Computed values

| crystal | space group | case | theory | remark | result | experimental value |
|---|---|---|---|---|---|---|
| LiMnScWO6 | #146 | - | r2SCAN meta-GGA | - | largest local moment 4.03 μB; saturation magnetisation μ_0M_s 0.00 T; FM stabilisation energy against the most favourable competing order -19 meV per magnetic atom | - |
| DyMgB5O10 | P21/c | - | r2SCAN meta-GGA | 4f moments left out | net magnetic moment μ 0.00 μB/atom | - |
| o-LuFeO3 | - | - | r2SCAN+U | - | formation energy per atom -2.84 eV atom⁻¹ | - |
| (010)-oriented CsGaOF2 surface | #57 | - | r2SCAN meta-GGA | - | γ_surf 0.17 J m-2 | - |
| Ba3Hf5O13 | Pmma | (001) surface | r2SCAN meta-GGA | - | r2SCAN E_ads(CH4, molecular) -0.18 eV | - |
| (110)-oriented Ca3Ga2Te2O12 surface | #122 | - | r2SCAN meta-GGA | may be polar | γ_surf 1.14 J m-2 | - |
| NaLiCd2Al2F12 | #150 | - | r2SCAN+rVV10 | - | net magnetic moment μ 0.00 μB/atom | - |
| (100)-oriented Ni2PtSi6 surface | #15 | spin-paired calculation | r2SCAN meta-GGA | - | E_vac − E_F 4.59 eV | - |
| Na3ScCl6 | #148 | - | r2SCAN+rVV10 | - | cell volume per atom 24.2 A^3/atom | - |
| CaCu5-type YCu5 | - | - | r2SCAN meta-GGA | - | elastic shear modulus 49 GPa; Young's modulus E 130 GPa | - |
| RbSr2Th2Ti4VO16 | P21/c | - | r2SCAN meta-GGA | - | largest local moment 1.26 μB; saturation magnetisation μ_0M_s 0.00 T; FM stabilisation energy against the most favourable competing order -37 meV per magnetic atom | - |
| Ta2Co9Ga | #164 | - | r2SCAN meta-GGA | - | net magnetic moment μ 0.66 μB/atom | - |
| Ag2S | #63 | - | r2SCANh | - | calculated electronic band gap 2.17 eV | Ag2S (P21/c): band gap 0.9 eV (300 K) |
| pyrochlore La2Ce2O7 | - | - | r2SCAN+rVV10 | - | formation energy per atom -3.73 eV atom⁻¹ | - |
| LiBa2LuH4O2 | P4/mmm | - | r2SCAN meta-GGA | - | net magnetic moment μ 0.00 μB/atom | - |
| NaAg3O4 | #223 | - | HSE06 hybrid DFT | - | density 6.74 g/cm³; energy above the convex hull of competing phases 142 meV atom⁻¹ | - |
| Rb2Cd2AsI3 | P-4m2 | - | r2SCAN+rVV10 | - | net magnetic moment μ 0.00 μB/atom | - |
| BeGaAlO4 | #62 | - | r2SCAN meta-GGA | - | energy above the convex hull of competing phases 41 meV atom⁻¹; cohesive energy of the solid 5.84 eV atom⁻¹ | - |
| Pr3SbSe3 | #5 | - | r2SCAN+rVV10 | - | cell volume per atom 27.1 A^3/atom | - |
| GeS2 | #43 | Ga-on-Ge substitution | derived from HSE06, and from the study of a defect (r2SCAN, against HSE06's band edges, with one trapped carrier's self-interaction removed) | - | depth of the dopant acceptor level from the nearest band edge 1.15 eV | - |
| Ba4HfBi4 | #218 | elements: metals | r2SCAN+rVV10 | another defect is cheaper | minimum anti-site pair energy 3.29 eV | - |
| Zr4MoC4N | P63/mmc | - | r2SCAN meta-GGA | - | cell volume per atom 12.2 A^3/atom | - |
| ordered In1.5Al0.5O3 | #148 | - | r2SCAN meta-GGA | - | cell volume per atom 11.8 A^3/atom | - |
| (114)-oriented LiSi2BO6 surface | #122 | - | r2SCAN meta-GGA | - | γ_surf 1.28 J m-2 | - |
| AgCr2F7 | Imma | - | r2SCAN meta-GGA | - | largest local moment 2.38 μB; saturation magnetisation μ_0M_s 0.00 T; FM stabilisation energy against the most favourable competing order -9 meV per magnetic atom | - |
| Sr5MoO8 | Pnnm | - | r2SCAN meta-GGA | - | K_0 98 GPa | - |
| corundum-type Mg4Nb2O9 | - | - | G0W0@r2SCAN (with r2SCAN's spin-orbit coupling added) | - | calculated minimum direct band gap (G0W0+SOC) 6.06 eV; calculated energy of the minimum direct gap above E_g in G₀W₀ with SO coupling 0.00 eV | - |
| Ga(NH2)F2 | Cc | - | r2SCAN meta-GGA | - | DOS effective mass of electrons m_de 0.47 m_0; m*_DOS,h 4.10 m_0; smallest splitting between the lowest and next conduction bands near the conduction band minimum 4.19 eV; lightest principal electron mass 0.42 m_0; heaviest principal electron mass 0.51 m_0; splitting between the spin-up and spin-down conduction band minima 0.00 eV | - |
| RbNaAl2Se4 | C2 | - | r2SCAN+rVV10 | - | cell volume per atom 29.2 A^3/atom | - |
| (213)-oriented TaNiPt2 surface | #139 | spin-paired calculation | r2SCAN meta-GGA | - | γ_surf 2.61 J m-2 | - |
| (310)-oriented Nb4N5 surface | #87 | - | r2SCAN meta-GGA | - | E_vac − E_F 3.33 eV | - |
| SrLaFeMoO6 | #4 | - | r2SCAN meta-GGA | - | formation energy per atom -2.71 eV atom⁻¹ | - |